Computed values

Within MVS, CoAl2F9 (P-3m1, no. 164) is found to have an electronic density of states near the Fermi level (within about 0.4 eV) of 0.283 states/eV per atom, a spin polarization ratio near the Fermi energy of -100 % and a maximum local spin moment of 3.378 μ_B.